{"formula": "otherwise H-terminated Si(001)-(2×1) with rebonded SB steps", "case": "reaction GeH3C4H9(g) → GeH2C4H9* + H* (dissociative adsorption) at two neighbouring rebonded atoms at a step's foot (bare Si and bare Si), 4.73 nm² cell", "xc": "r²SCAN+rVV10", "zero-point vibrational energy (ZPVE) correction to the adsorption energy of the reactant before it reacts [eV]": -0.01, "ZPE contribution to the overall reaction energy, from the separated reactants to the product [eV]": 0.02}